Computed values

PbTi2O6 [C2/m], Pb vacancy | r2SCAN with HSE06 band edges (remark: further charges may be stable) | number of unpaired electrons in the +4 charge state: 0.00 | number of unpaired electrons in the +3 charge state: 1 | number of unpaired electrons in the 0 charge state: 2 | number of unpaired electrons in the -4 charge state: 0.00
petedunnite (CaO$_{6}$Si$_{2}$Zn), Zn$_\text{Ca}$ center | r2SCAN with HSE06 band edges | number of unpaired electrons in the 0 charge state: 0.00 | number of unpaired electrons in the -1 charge state: 1 | number of unpaired electrons in the -2 charge state: 0.00
Cu$_{2}$GaInS$_{4}$ [I-4, no. 82], In$_\text{Cu}$ center, site 2c at 0 0.5 0.25 | r2SCAN with HSE06 band edges | number of unpaired electrons in the +2 charge state: 0.00 | number of unpaired electrons in the +1 charge state: 1 | number of unpaired electrons in the 0 charge state: 0.00
At$_{4}$GeO$_{12}$ [P-1, no. 2], H$_\text{i}$ center | r2SCAN with HSE06 band edges | number of unpaired electrons in the +1 charge state: 0.00 | number of unpaired electrons in the 0 charge state: 1 | number of unpaired electrons in the -1 charge state: 0.00
Al$_{2}$MgO$_{4}$ [Cmcm, no. 63], Be$_\text{Al}$ center | r2SCAN with HSE06 band edges (remark: further charges may be stable) | number of unpaired electrons in the 0 charge state: 1 | number of unpaired electrons in the -1 charge state: 0.00
AlInP$_{2}$ [P-4m2, no. 115], P$_\text{Al}$ center | r2SCAN with HSE06 band edges | number of unpaired electrons in the +2 charge state: 0.00 | number of unpaired electrons in the +1 charge state: 1 | number of unpaired electrons in the 0 charge state: 0.00 | number of unpaired electrons in the -1 charge state: 1
Al$_{2}$SiTe [I-42d, no. 122], Te$_\text{Al}$ center | r2SCAN+rVV10 with HSE06 band edges | number of unpaired electrons in the 0 charge state: 1 | number of unpaired electrons in the -1 charge state: 0.00
CdCu$_{2}$S$_{3}$SeSi [Cm, no. 8], V$_\text{Si}$ center | r2SCAN with HSE06 band edges (remark: further charges may be stable) | number of unpaired electrons in the +2 charge state: 0.00 | number of unpaired electrons in the -1 charge state: 3 | number of unpaired electrons in the -2 charge state: 2 | number of unpaired electrons in the -3 charge state: 1
LiNbO3-type MgTiO3 [R3c], Co on Mg's site | r2SCAN with HSE06 band edges (remark: further charges may be stable) | number of unpaired electrons in the +3 charge state: 2 | number of unpaired electrons in the +2 charge state: 1 | number of unpaired electrons in the +1 charge state: 0.00 | number of unpaired electrons in the 0 charge state: 3 | number of unpaired electrons in the -1 charge state: 2
P$_{6}$Sb$_{4}$Se$_{18}$ [P2$_{1}$/c, no. 14], N$_\text{Se}$ center, site 4e at 0.13 0.15 0.06 | r2SCAN+rVV10 with HSE06 band edges (remark: further charges may be stable) | number of unpaired electrons in the 0 charge state: 1 | number of unpaired electrons in the -1 charge state: 0.00
Ba$_{2}$O$_{8}$Sn$_{3}$ [C2/m, no. 12], Cl$_\text{O}$ center, site 4i at 0.4 0 0.52 | r2SCAN with HSE06 band edges (remark: further charges may be stable) | number of unpaired electrons in the +1 charge state: 0.00 | number of unpaired electrons in the 0 charge state: 1
Al$_{2}$BiS$_{4}$ [P4/nnc, no. 126], Br$_\text{S}$ center | r2SCAN with HSE06 band edges | number of unpaired electrons in the +1 charge state: 0.00 | number of unpaired electrons in the 0 charge state: 1 | number of unpaired electrons in the -1 charge state: 0.00